Calculated properties

monoclinic SnLiKF4 [#11] was studied in r2SCAN, where its E_above_hull equals 75 meV per atom, its energy of cohesion equals 4.08 eV/atom, its volumetric mass density equals 3.34 g/cm3 and its formation energy per atom including spin-orbit coupling equals -2.764 eV/atom.
Within r2SCAN, tetragonal AgPt2Ba5 [#140] is found to have a mean Bader effective charge QB of Ba of 1.00 e, a mean Bader effective charge QB of Pt of -1.70 e and a mean Bader effective charge QB of Ag of -1.59 e.
wurtzite-derived Mg2SbN3 was studied in r2SCAN, where its electron mass parallel to the c-axis equals 0.21 m_e, its b-axis electron effective mass equals 0.25 m_e and its electron effective mass along the a axis equals 0.28 m_e.
Within r2SCAN, Ca2MgNi4Ge3 [P-4m2] is found to have a N(EF) of 0.61 per eV per atom.